Simulation summary

## Σ21 (541)[-111] symmetric tilt grain boundary in bcc Ta
DFT (r2SCAN) results
remark: not checked against measurements
single-crystal cleavage work parallel to the boundary planes: 5.50 J m-2